Calculated properties

Task: estimate the PBEsol result for Ni2PdTiSi4 (space group #6).
Answer: mean distance from the Ti site to its 10 nearest neighbours 2.678 Å